Computed values

HSE06 predicts that a (11-20)-oriented film of zinc selenide (about 8 Å thick, with Te for the outermost Se) has a theoretical E_g (direct) of 3.103 eV.
rev-vdW-DF2 predicts that monoclinic iron nickel boride FeNiB2(010) in P21/m (9.1 Å film) (remark: doubtful) has a DOS near E_F (about ±0.2 eV) of 0.446 states/eV per atom.
PBE predicts that rhombohedral mercury zinc selenide HgZnSe2(11-20) in R3m (4.2 Å film) has a theoretical E_g (direct) of 1.649 eV.
In experiments on Al0.2Ga0.8Sb (alloy, F-43m), the band gap is 0.94 eV (300 K, cast ingot, p-type 8.6e17 to 2.8e18 cm-3, optical). HSE06@PBE gives a neutral Al-on-Ga antisite (site 1 of 2) in Ga4AlSb5 in Cm (30-atom cell) a theoretical maximum bandgap in the neighbourhood of the Fermi energy of 0.980 eV and a theoretical ε(lowest unoccupied) − ε(highest occupied) of 0.980 eV.
PBEsol gives monoclinic Pb5Se3Te2(100) in C2/m (6.4 Å film) a ⟨d_NN⟩ of 2.836 Å, a height difference between the highest and lowest nuclei in the film of 4.684 Å and a shortest interatomic distance of 2.695 Å.
PET-OMat-S (machine-learned potential) gives monoclinic cobalt nickel boride CoNi2B3 in C2/m a formation energy per atom of -0.27 eV atom⁻¹.
PBE+D3(BJ) gives a sheet of As4S3Se3 in Cm (2 layers) a cleavage energy E_cl of 0.47 J m⁻².
PBE+D3(BJ) gives a two-dimensional crystal of 2H-vanadium disulfide (4 layers) a WF of 5.97 eV.
revPBE+D3(BJ) gives tetragonal gallium aluminum phosphide GaAl4P5(100) in I-4m2 (7.8 Å film) an ionization energy of 5.63 eV.
vdW-DF predicts that the (001) surface of ZnWO4 in P2/c (7.5 Å film) has a specific surface energy of 1.12 J m⁻².
PBEsol predicts that cubic hafnium nickel lead silicide Hf4Ni4PbSi3 in P-43m has a D_calc of 10.42 g cm⁻³, a ⟨d_NN⟩ of 2.492 Å, a cell parameter a of 5.824 Å, a mean interatomic distance between silicon and its 4 nearest neighbouring atoms of 2.493 Å and a mean interatomic distance between lead and its 4 nearest neighbouring atoms of 2.613 Å.
PBEsol predicts that Cd_Cu in tetragonal sodium copper oxide NaCuO in I4/mmm (1 in 12) has a cell parameter a of 8.865 Å, a cell length c of 4.676 Å, an average of the 2 shortest interatomic distances from the doping site of 2.185 Å and a lattice volume change on a per-atom basis of 2.285 %.
revPBE gives Cu3Au-type LiAu3 a theoretical band gap E_g of 0.00 eV.
PBEsol gives tetragonal ruthenium cobalt silicide RuCoSi2 in P4/mmm a DOS near E_F (about ±0.2 eV) of 0.456 states/eV per atom and a ⟨v_F⟩ of 3.888 10⁵ m/s.
PET-OMat-S (machine-learned potential) gives V_Si^0 in tetragonal ZrCuSiP in P4/nmm (32-atom cell, from the pure elements) a formation enthalpy of 2.05 eV.
HSE06 gives GeSb2SeTe3 in R3m a theoretical band gap E_g of 0.52 eV.
PBEsol predicts that tetragonal Co2PtAl intermetallic in I4/mmm (remark: without LO-TO splitting) has a highest optical phonon frequency at Γ of 311 cm⁻¹.
PBE predicts that tetragonal strontium scandium hafnium germanide SrSc2HfGe2(100) in I4mm (8.5 Å film) has a DOS near E_F (about ±0.2 eV) of 1.109 states/eV per atom.
PBE+D3(BJ) gives alpha-quartz germanium dioxide(0001) (9.6 Å film) an electron affinity (EA) of 4.82 eV.
r2SCAN gives hexagonal close-packed rhenium(11-20) (11.0 Å film) a DOS near E_F (about ±0.2 eV) of 0.764 states/eV per atom.
Measurements on bulk AlN (wurtzite, P63mc) find a band gap of 6.2 eV (300 K, direct). HSE06 gives aluminum nitride(11-20) (9.4 Å film) a theoretical band gap E_g of 4.17 eV.
PBEsol gives monoclinic tetratantalum hafnium pentacarbide(100) in C2/m (13.7 Å film) a specific surface energy of 3.90 J m⁻².
PET-OMat-S (machine-learned potential) predicts that rhombohedral CdSnPAs in R3m (remark: without LO-TO splitting) has a highest optical phonon frequency at Γ of 265 cm⁻¹.
PBE gives tetragonal Ca3BN3(110) in P4/mmm (12.6 Å film) a specific surface energy of 0.58 J m⁻².